Simulation summary

| Compound | Symmetry | System | Theory | Calculated bandgap energy [eV] |
|---|---|---|---|---|
| Ag2Au2AsF | Fdd2 | (010) surface, 7.1 Å film | HSE06 hybrid DFT | 0.8 |
| Mg2CuAl | P63/mmc, No. 194 | - | HSE06 hybrid DFT | 0.0 |
| Co5Ni2 | - | (001) slab, approx. thickness: 11 Å, orientation: {210} (parent cubic basis) | SOGGA | 0.0 |
| MgCd2Zn2S5 | Cm | - | GAM | 2.2 |
| Co2AlGe2 | - | (0001) film, about 9 Å thick (on the ordered crystal's own axes), with Si for the outermost Ge | HSE06 hybrid DFT | 0.0 |
| CaAgTeF | P4/nmm, No. 129 | - | PBEsol+D3 | 1.3 |
| (010) Nb2Mo3Si10 surface | Fmmm, No. 69 | slab thickness = 8.0 Å | r2SCAN meta-GGA | 0.0 |
| (110) WRu3CoSi5 surface | P4mm, No. 99 | slab thickness = 8.2 Å | HISS | 0.0 |